Calculated properties

Crystal  Space group  Functional  Remark  Pugh's ductility index (B/G)  Longitudinal wave velocity [km s⁻¹]  v$_{t}$ [km s⁻¹]  Average acoustic velocity [km s⁻¹]  θ$_{Debye}$ [K]  κ$_{min}$ [W/m-K]
AuAgSr$_{2}$As$_{2}$  P-6m2  r2SCAN+rVV10  metallic, and in good metals electrons carry most of the heat  1.66  3.96  2.29  2.54  261  0.56
CoCs$_{2}$S$_{2}$  Ibam  r2SCAN+rVV10  -  3.82  2.88  1.27  1.43  136  0.31
C$_{26}$H$_{24}$MnN$_{6}$O$_{2}$S$_{2}$  P-1  r2SCAN+rVV10  -  2.16  3.90  2.09  2.33  325  0.99
KAg2PS4  I-42m  r2SCAN  -  2.82  4.04  1.98  2.22  234  0.56
Sr3Pd4In4  I-43m  r2SCAN  metallic, and in good metals electrons carry most of the heat  3.04  3.76  1.80  2.02  204  0.47
AgRhMg$_{5}$  P4/mmm  r2SCAN  metallic, and in good metals electrons carry most of the heat  2.39  4.84  2.51  2.80  310  0.75
calcite lutetium borate  R-3c  r2SCAN  -  2.28  6.07  3.20  3.57  475  1.4
GaBiTeO$_{6}$  P312  r2SCAN  -  2.22  5.79  3.07  3.43  436  1.2
orthorhombic lanthanum dititanate  Cmc2$_{1}$  r2SCAN  -  1.99  6.39  3.51  3.91  499  1.4
Al$_{2}$Ir$_{2}$FeMnTi$_{2}$  P-4m2  r2SCAN  metallic, and in good metals electrons carry most of the heat  2.11  5.26  2.84  3.17  392  1.1
IrRu$_{4}$Ni  Amm2  r2SCAN  metallic, and in good metals electrons carry most of the heat  1.98  6.29  3.46  3.85  485  1.3
Mo$_{4}$SrBa$_{3}$O$_{16}$  P1  r2SCAN  -  2.38  4.58  2.38  2.66  313  0.81
AlMg$_{3}$Ba  P2$_{1}$/m  r2SCAN  metallic, and in good metals electrons carry most of the heat  1.56  4.32  2.54  2.81  273  0.56
AuMg$_{11}$Y  C2/m  r2SCAN  metallic, and in good metals electrons carry most of the heat  1.44  5.37  3.22  3.57  377  0.83
Ca2Pt2ZnSn3  Cm  r2SCAN  metallic, and in good metals electrons carry most of the heat  1.98  3.80  2.09  2.33  248  0.57
Zr$_{4}$CSe$_{5}$  C2/m  r2SCAN  metallic, and in good metals electrons carry most of the heat  1.39  4.75  2.88  3.18  340  0.76
CuRh$_{2}$La$_{2}$  Immm  r2SCAN  metallic, and in good metals electrons carry most of the heat  5.76  3.68  1.38  1.57  168  0.47
Ac$_{2}$PH$_{2}$Cl  P-3m1  r2SCAN  -  1.43  3.98  2.40  2.65  284  0.63
ZrNF  P21/c  r2SCAN  -  2.46  6.77  3.48  3.89  497  1.4
NiAsTe$_{4}$  P2/m  r2SCAN+rVV10  metallic, and in good metals electrons carry most of the heat  2.92  2.83  1.37  1.54  155  0.35
Ca3Fe2O6  I4/mmm  r2SCAN+U  -  2.40  7.23  3.74  4.19  537  1.5
IrNi$_{4}$  I4/m  r2SCAN  metallic, and in good metals electrons carry most of the heat  2.26  5.53  2.92  3.26  431  1.2
AlCoMnTa  F-43m  r2SCAN  -  1.57  6.37  3.74  4.15  527  1.4
Zn$_{2}$CaTeO$_{6}$  R3  r2SCAN  -  2.44  6.18  3.18  3.56  465  1.3